DFT results

We ran ωB97M-V/C-PCM//B3LYP-D4 on the aqueous cleavage of the In-O bond of In(OH)2(H2O)-OIn(OH)2(H2O) (a cluster model of In2O3) by oxalic acid (3 additional explicit water molecules, 1 M etchant, pathway in which the metal first binds the incoming group) (remark: this method missed its lab check; rough, as its top isn't a saddle; the metal has fewer neighbors than in many solids, so may react far more easily than its film; the metal may hold too few waters; ωB97M-V's barriers on metals are below measured ones; forms with a further bridge, which can be much lower, were left out) and found that its Gibbs energy barrier at 25 °C (largest rise from the reactants or any minimum reached first) is 72.2 kJ/mol and its log10 of the Eyring rate per bond in s⁻¹ (25 °C, 1 mol/L of etchant) is 0.2.
When the F⁻ pathway for Si–N cleavage of the SiO_xN_y model cluster Si(NHSiH3)(OSiH3)(OH)-NHSiH3 in water (1 M etchant, 3 more waters treated explicitly, associative channel, distinct from the lowest-lying path found) is calculated with LC-ωPBE-D3(BJ)/SMD//B3LYP-D4 (remark: this method missed its lab check; ωB97M-V's Si-N barriers are far below those from measured etch rates), the Gibbs energy barrier at 25 °C (largest rise from the reactants or any minimum reached first) is 76.8 kJ/mol.
When aqueous-phase scission of the silicon–oxygen bond in Si(OSiH3)3-OH (a molecular model for SiO2) by HCl (extra explicit H2O: 3, etchant: 1 mol/L, preassociated, pathway: direct, no adduct) is calculated with LC-ωPBE-D3(BJ)/SMD//B3LYP-D4 (remark: this method missed its lab check), the Gibbs energy barrier at 25 °C (largest rise from the reactants or any minimum reached first) is 79.4 kJ/mol and the log10 of the Eyring rate per bond in s⁻¹ (25 °C, 1 mol/L of preassociated etchant) is -1.1.
We ran ωB97M-V/C-PCM//B3LYP-D4 on Ge(OH)2F-OSiH3 + F⁻(aq) (Ge–O cleavage, SiGe oxide cluster model) (3 additional explicit water molecules, 1 M etchant, associative mechanism) (remark: this method missed its lab check) and found that its Gibbs energy barrier at 25 °C (largest rise from the reactants or any minimum reached first) is 56.8 kJ/mol and its log10 of the Eyring rate per bond in s⁻¹ (25 °C, 1 mol/L of etchant) is 2.8.
We ran r2SCAN-D4/SMD//B3LYP-D4 on the aqueous oxidation of the Ge-H bond of GeH(GeH3)2-H (a cluster model of germanium) by peracetic acid with HF (3 additional explicit water molecules, 1 M preassociated etchant, single-step oxidation) (remark: this method missed its lab check; B3LYP-D4 and ωB97M-V disagree, so the saddle may be misplaced; ωB97M-V's barriers for Ge and SiGe are far above those from measured etch rates) and found that its Gibbs energy barrier at 25 °C (largest rise from the reactants or any minimum reached first) is 62.9 kJ/mol and its log10 of the Eyring rate per bond in s⁻¹ (25 °C, 1 mol/L of preassociated etchant) is 1.8.
We ran ωB97M-V/C-PCM//B3LYP-D4 on the aqueous-phase hydrolysis of the Ge-Si linkage by H3O⁺ in the Ge(SiH3)(OH)2-SiH3 cluster representing SiGe (3 further explicit waters, etchant at 1 mol/L, an alternative to the lowest path found, dissociative path) (remark: this method missed its lab check; rough, as a constrained structure stands in for a saddle; probably too high, as the hydronium must stay beside the bond; ωB97M-V's barriers for Ge and SiGe are far above those from measured etch rates) and found that its Gibbs energy barrier at 25 °C (largest rise from the reactants or any minimum reached first) is 203.7 kJ/mol.
When Si nitride Si-N scission by H3PO4 (Si(NH2)2(OH)-N(SiH3)2 cluster, aqueous phase) (3 additional explicit water molecules, 1 M etchant, associative mechanism) is calculated with r2SCAN-D4/SMD//B3LYP-D4 (remark: this method missed its lab check; probably overstates the barrier, as another protonated group would leave first; ωB97M-V's Si-N barriers are far below those from measured etch rates), the Gibbs energy barrier at 25 °C (largest rise from the reactants or any minimum reached first, even off the path) is 49.3 kJ/mol and the log10 of the Eyring rate per bond in s⁻¹ (25 °C, 1 mol/L of etchant) is 4.2.
We ran LC-ωPBE-D3(BJ)/SMD//B3LYP-D4 on the aqueous cleavage of the Si-C bond of Si(OH)3-CH2NH2 (a cluster model of a low-k film, as made or after a plasma) by water (3 additional explicit water molecules, pure water, associative mechanism) (remark: this method missed its lab check) and found that its Gibbs energy barrier at 25 °C (largest rise from the reactants or any minimum reached first) is 110.7 kJ/mol and its log10 of the Eyring rate per bond in s⁻¹ (25 °C, in pure water) is -6.6.
We ran r2SCAN-D4/SMD//B3LYP-D4 on the aqueous cleavage of the In-O bond of [In(OH)3-OSi(OH)3]⁻ (a cluster model of a silicate of In) by water (+3 explicit H2O, pure H2O, hydrolysis) (remark: this method missed its lab check; the metal has fewer neighbors than in many solids, so may react far more easily than its film; the metal may hold too few waters; ωB97M-V's barriers on metals are below measured ones; forms with a further bridge, which can be much lower, were left out) and found that its Gibbs energy barrier at 25 °C (largest rise from the reactants or any minimum reached first) is 23.9 kJ/mol and its log10 of the Eyring rate per bond in s⁻¹ (25 °C, in pure water) is 8.6.
We ran PBE0-D3(BJ)/SMD//B3LYP-D4 on the wet-etch step in which aqueous F⁻ breaks the Zr-O bond of the ZrO2 cluster model ZrF3-OZr(OH)3 (microsolvated by 3 additional H2O, etchant at 1 M, associative route (new group binds the metal first), not the lowest identified) (remark: this method missed its lab check; the metal has fewer neighbors than in many solids, so may react far more easily than its film; the metal may hold too few waters; ωB97M-V's barriers on metals are below measured ones; forms with a further bridge, which can be much lower, were left out) and found that its Gibbs energy barrier at 25 °C (largest rise from the reactants or any minimum reached first) is 62.8 kJ/mol.
We ran ωB97M-V/C-PCM//B3LYP-D4 on the splitting of Hf(OH)2F-OHf(OH)3 (HfO2 model cluster) at the Hf–O bond by H2O2 (its O–O bond remaining unbroken) under aqueous conditions (3 additional explicit water molecules, 1 M etchant, pathway in which the metal first binds the incoming group) (remark: this method missed its lab check; the metal has fewer neighbors than in many solids, so may react far more easily than its film; the metal may hold too few waters; ωB97M-V's barriers on metals are below measured ones; forms with a further bridge, which can be much lower, were left out) and found that its Gibbs energy barrier at 25 °C (largest rise from the reactants or any minimum reached first) is 71.2 kJ/mol and its log10 of the Eyring rate per bond in s⁻¹ (25 °C, 1 mol/L of etchant) is 0.3.
We ran LC-ωPBE-D3(BJ)/SMD//B3LYP-D4 on the splitting of Si(OSiH3)(OH)2-OSiH3 (model cluster for SiO2) at its Si–O bond by aqueous HF with two etchant molecules taking part (3 additional explicit water molecules, 1 M preassociated etchant, alternative associative pathway, not the lowest path found) (remark: this method missed its lab check) and found that its Gibbs energy barrier at 25 °C (largest rise from the reactants or any minimum reached first) is 68.3 kJ/mol.
We ran ωB97M-V/SMD//B3LYP-D4 on the breaking of the In-O bond in [In(OH)3-OSi(OH)3]⁻ (a model cluster for indium silicate) by HCl in aqueous solution (explicit solvation by 3 further H2O, 1 mol/L etchant with its constituents already together, a pathway other than the lowest identified, initiated by coordination of the new group to the metal) (remark: this method missed its lab check; the metal has fewer neighbors than in many solids, so may react far more easily than its film; the metal may hold too few waters; ωB97M-V's barriers on metals are below measured ones; forms with a further bridge, which can be much lower, were left out) and found that its Gibbs energy barrier at 25 °C (largest rise from the reactants or any minimum reached first) is 37.6 kJ/mol.
When aqueous-phase oxidation by the HO2⁻ anion of the Si–H bond in SiGe modeled as a SiH(GeH3)F–H cluster (microsolvated by 3 additional H2O, c(etchant) = 1 mol/L, oxidation in multiple steps) is calculated with PBE0-D3(BJ)/SMD//B3LYP-D4 (remark: this method missed its lab check), the Gibbs energy barrier at 25 °C (largest rise from the reactants or any minimum reached first) is 54.5 kJ/mol and the log10 of the Eyring rate per bond in s⁻¹ (25 °C, 1 mol/L of etchant) is 3.3.
When the aqueous cleavage of the Nb-N bond of NbO(OH)2-NHNbO(OH)2 (a cluster model of the oxidised surface of a nitride of Nb) by HF (3 further explicit waters, etchant at 1 mol/L, a path on which the metal first binds the new group) is calculated with r2SCAN-D4/SMD//B3LYP-D4 (remark: this method missed its lab check; the metal has fewer neighbors than in many solids, so may react far more easily than its film; the metal may hold too few waters; ωB97M-V's barriers on metals are below measured ones; forms with a further bridge, which can be much lower, were left out), the Gibbs energy barrier at 25 °C (largest rise from the reactants or any minimum reached first) is 35.5 kJ/mol and the log10 of the Eyring rate per bond in s⁻¹ (25 °C, 1 mol/L of etchant) is 6.6.
When the aqueous cleavage of the Hf-O bond of Hf(OH)3-OZr(OH)3 (a cluster model of doped or mixed HfO2) by HF2⁻ (microsolvated by 3 additional H2O, etchant at 1 M, associative route (new group binds the metal first), not the lowest identified) is calculated with PBE0-D3(BJ)/SMD//B3LYP-D4 (remark: this method missed its lab check; the metal has fewer neighbors than in many solids, so may react far more easily than its film; the metal may hold too few waters; ωB97M-V's barriers on metals are below measured ones; forms with a further bridge, which can be much lower, were left out), the Gibbs energy barrier at 25 °C (largest rise from the reactants or any minimum reached first) is 59.7 kJ/mol.
We ran DLPNO-CCSD(T)/CBS//B3LYP-D4 plus ωB97M-V/SMD solvation on rupture of the silicon–oxygen bond of the low-k organosilicate model compound Si(CH3)(OH)2-OSiH3 by H3PO4 in an aqueous medium (1 M etchant, 3 more waters treated explicitly, associative channel, distinct from the lowest-lying path found) (remark: this method missed its lab check; a structure keeps a stray imaginary mode) and found that its Gibbs energy barrier at 25 °C (largest rise from the reactants or any minimum reached first) is 100.8 kJ/mol.
We ran ωB97M-V/SMD//B3LYP-D4 on the aqueous cleavage of the Ge-Si bond of Ge(SiH3)2(OH)-SiH3 (a cluster model of SiGe) by OH⁻ (3 further explicit waters, etchant at 1 mol/L, an alternative to the lowest path found, associative path) (remark: this method missed its lab check; rough, as a constrained structure stands in for a saddle; ωB97M-V's barriers for Ge and SiGe are far above those from measured etch rates) and found that its Gibbs energy barrier at 25 °C (largest rise from the reactants or any minimum reached first) is 87.4 kJ/mol.
When Ge–O bond breaking by H3PO4(aq) in the oxide of SiGe modeled as a Ge(OH)2F-OSiH3 cluster (3 additional explicit water molecules, 1 M etchant, associative mechanism) is calculated with ωB97M-V/C-PCM//B3LYP-D4 (remark: this method missed its lab check), the Gibbs energy barrier at 25 °C (largest rise from the reactants or any minimum reached first) is 55.6 kJ/mol and the log10 of the Eyring rate per bond in s⁻¹ (25 °C, 1 mol/L of etchant) is 3.1.
When Si–O bond rupture in Si(OH)3-OH on reaction with H3PO4 in aqueous medium (1 M etchant, 3 more waters treated explicitly, associative channel, distinct from the lowest-lying path found) is calculated with LC-ωPBE-D3(BJ)/SMD//B3LYP-D4 (remark: this method missed its lab check), the Gibbs energy barrier at 25 °C (largest rise from the reactants or any minimum reached first) is 60.0 kJ/mol.
When the aqueous cleavage of the Si-H bond of Si(SiH3)(CH3)(OH)-H (a cluster model of silicon with carbon) by HF2⁻ (3 additional explicit water molecules, 1 M etchant, associative mechanism) is calculated with ωB97M-V/SMD//B3LYP-D4 (remark: this method missed its lab check), the Gibbs energy barrier at 25 °C (largest rise from the reactants or any minimum reached first) is 60.1 kJ/mol, the log10 of the Eyring rate per bond in s⁻¹ (25 °C, 1 mol/L of etchant) is 2.3 and the log10 of the second-order Eyring rate constant per bond in L mol⁻¹ s⁻¹ (25 °C, dilute limit) is 2.3.
When the aqueous cleavage of the Ge-O bond of GeF3-OSiH3 (a cluster model of SiGe's oxide) by HCl (3 further explicit waters, etchant at 1 mol/L, its parts already together, an alternative to the lowest path found, associative path) is calculated with r2SCAN-D4/SMD//B3LYP-D4 (remark: this method missed its lab check; rough, as a constrained structure stands in for a saddle), the Gibbs energy barrier at 25 °C (largest rise from the reactants or any minimum reached first) is 37.4 kJ/mol.
When the aqueous oxidation of the Si-Si bond of SiH3-SiH3 (a cluster model of silicon) by HO2⁻ (3 addl. explicit H2O, 1 M etchant, alt. path (not lowest found), stepwise oxidation) is calculated with r2SCAN-D4/SMD//B3LYP-D4 (remark: this method missed its lab check), the Gibbs energy barrier at 25 °C (largest rise from the reactants or any minimum reached first) is 30.2 kJ/mol.
When Ge–Si bond cleavage in Ge(SiH3)(OH)2-SiH3 (a cluster model of SiGe) by HF2⁻ in aqueous solution (no further explicit waters, etchant at 1 mol/L, associative path) is calculated with ωB97M-V/C-PCM//B3LYP-D4 (remark: this method missed its lab check; with so few waters the separated reactants lie too high, so the etchant seems too reactive; ωB97M-V's barriers for Ge and SiGe are far above those from measured etch rates), the Gibbs energy barrier at 25 °C (largest rise from the reactants or any minimum reached first) is 112.0 kJ/mol and the log10 of the Eyring rate per bond in s⁻¹ (25 °C, 1 mol/L of etchant) is -6.8.
When the aqueous cleavage of the Si-O bond of Si(OSiH3)2(OH)-OSiH3 (a cluster model of SiO2) by water (helped by H3PO4) (3 further explicit waters, etchant at 1 mol/L, associative path) is calculated with PBE0-D3(BJ)/SMD//B3LYP-D4 (remark: this method missed its lab check), the Gibbs energy barrier at 25 °C (largest rise from the reactants or any minimum reached first) is 67.0 kJ/mol and the log10 of the Eyring rate per bond in s⁻¹ (25 °C, 1 mol/L of etchant) is 1.1.
When the H3PO4-aided reaction of Si(NH2)3-N(SiH3)2 (SiN cluster model) with liquid water to break the Si-N bond (1 M etchant, 3 more waters treated explicitly, associative channel, distinct from the lowest-lying path found) is calculated with LC-ωPBE-D3(BJ)/SMD//B3LYP-D4 (remark: this method missed its lab check; ωB97M-V's Si-N barriers are far below those from measured etch rates), the Gibbs energy barrier at 25 °C (largest rise from the reactants or any minimum reached first) is 99.4 kJ/mol.
When aqueous-phase Si-N cleavage by HF + H3PO4 in Si(NHSiH3)2(OH)-NHSiH3 (SiN cluster model) (3 additional explicit water molecules, 1 M preassociated etchant, alternative associative pathway, not the lowest path found) is calculated with ωB97M-V/C-PCM//B3LYP-D4 (remark: this method missed its lab check; ωB97M-V's Si-N barriers are far below those from measured etch rates), the Gibbs energy barrier at 25 °C (largest rise from the reactants or any minimum reached first) is 56.3 kJ/mol.
When the wet chemical oxidation of the Si-Si bond of Si(OH)3-SiH3 (Si cluster model) with aqueous HOCl (3 addl. explicit H2O, 1 M etchant, alt. path (not lowest found), stepwise oxidation) is calculated with LC-ωPBE-D3(BJ)/SMD//B3LYP-D4 (remark: this method missed its lab check), the Gibbs energy barrier at 25 °C (largest rise from the reactants or any minimum reached first) is 92.9 kJ/mol.
When the aqueous-phase hydrolysis of the Si-O linkage by H3O⁺ in the Si(OH)2F-OSiH3 cluster representing SiO2 (6 additional explicit water molecules, 1 M etchant, associative mechanism) is calculated with r2SCAN-D4/SMD//B3LYP-D4 (remark: this method missed its lab check; probably too high, as the hydronium must stay beside the bond), the Gibbs energy barrier at 25 °C (largest rise from the reactants or any minimum reached first) is 59.1 kJ/mol and the log10 of the Eyring rate per bond in s⁻¹ (25 °C, 1 mol/L of etchant) is 2.4.
We ran PBE0-D3(BJ)/SMD//B3LYP-D4 on the aqueous cleavage of the Si-N bond of Si(OH)3-N(SiH3)2 (a cluster model of silicon nitride) by HCl (3 further explicit waters, etchant at 1 mol/L, its parts already together, direct path with no adduct) (remark: this method missed its lab check; ωB97M-V's Si-N barriers are far below those from measured etch rates) and found that its Gibbs energy barrier at 25 °C (largest rise from the reactants or any minimum reached first) is 64.6 kJ/mol and its log10 of the Eyring rate per bond in s⁻¹ (25 °C, 1 mol/L of preassociated etchant) is 1.5.
We ran r2SCAN-D4/SMD//B3LYP-D4 on the aqueous cleavage of the Ge-Sn bond of GeF3-SnH3 (a cluster model of GeSn) by F⁻ (3 further explicit waters, etchant at 1 mol/L, associative path) (remark: this method missed its lab check) and found that its Gibbs energy barrier at 25 °C (largest rise from the reactants or any minimum reached first) is 100.4 kJ/mol and its log10 of the Eyring rate per bond in s⁻¹ (25 °C, 1 mol/L of etchant) is -4.8.
We ran ωB97M-V/SMD//B3LYP-D4 on aqueous-phase In–P bond scission in the InP cluster model In(OH)2(H2O)-PH2 by CH3COOH (3 additional explicit water molecules, 1 M etchant, pathway in which the metal first binds the incoming group) (remark: this method missed its lab check; the metal has fewer neighbors than in many solids, so may react far more easily than its film; the metal may hold too few waters; ωB97M-V's barriers on metals are below measured ones) and found that its Gibbs energy barrier at 25 °C (largest rise from the reactants or any minimum reached first) is 101.4 kJ/mol and its log10 of the Eyring rate per bond in s⁻¹ (25 °C, 1 mol/L of etchant) is -5.0.